First-principles data

We ran r²SCAN+D3(BJ) on Rh3Cu2In (space group P4/mmm, No. 123) (keeping the Rh3Zn2In lattice) and found that its DOS near E_F (about ±0.2 eV) is 0.820 states/eV per atom, its spin polarization near the Fermi level is -43.92 % and its largest local spin magnetic moment μ_spin is 0.930 μB.

We ran TM on SnCdS2 (space group P-3m1, No. 164) and found that its volume is 22 Å3/atom.

When Nb4TiMo3 (space group P4/mmm, No. 123) is calculated with HSE06 (remark: doubtful: it includes the strain energy of another functional's geometry), the formation energy from the elements is -0.1 eV atom⁻¹.

When Bi3AsO4F4 (space group P1) is calculated with r²SCAN+D3(BJ)-ATM (remark: doubtful), the harmonic average of the effective mass of holes over crystal directions is 0.928 m_0.